Compound	Space group	System	experiment	Functional	Result
ordered W₀.₅Mo₀.₅Se₂	No. 187	-	-	GFN1-xTB (tight binding)	atomic volume 19.3 Å³ per atom
NbFeSb	F-43m	-	a = 5.95 Å (half-Heusler)	r²SCAN	unit-cell parameter a 5.923 Å; crystallographic density Dx 8.647 g/cc; mean distance to the closest neighbouring atom 2.565 Å; distance from niobium to the closest atom in its first coordination shell 2.565 Å; longest Nb bond length in the first coordination shell 2.565 Å
Li2TaNbO6	R-3	-	-	HSE06	calculated minimum direct band gap 4.218 eV
ordered Sn₀.₂₅Si₀.₇₅O₂	No. 5	at the lattice parameters of GeSi₃O₈	-	RPBE	calculated minimum direct band gap 3.587 eV
Cu₃Cl₂Br	No. 139	-	-	GFN1-xTB (tight binding)	harmonic mean of the directional hole effective masses 1.503 m_e; Voigt–Reuss–Hill shear modulus 24.05 GPa; VRH Young's modulus 65.40 GPa; stiffness matrix element C11 108.6 GPa; stiffness matrix element C12 69.74 GPa
MnAu3B2C2	P-6m2	on the lattice of MnRh3B2C2	-	PBEsol	density of states N(E) averaged over approximately EF ± 0.2 eV 0.345 states/eV per atom; spin polarization near EF -25.31 %; largest on-site spin moment 1.271 Bohr magnetons
ReSTe	R3m	-	-	r2SCAN+D3(BJ)	density of states N(E) averaged over approximately EF ± 0.2 eV 0.755 states/eV per atom; average Fermi velocity 3.094 10⁵ m/s
KAgGeF6	F-43m	-	-	PBE+D3(BJ)	K0 40 GPa